Computed values

Crystal  Symmetry  System  Theory  Remark  Formation energy relative to that of another arrangement of the same pair [eV]
lithium aluminide  Fd-3m, cubic  N at an interstitial site neighboring the Li vacancy, in a hole beside the vacant site  r2SCAN  not checked against measurements; may not be converged with the cell's size  -0.54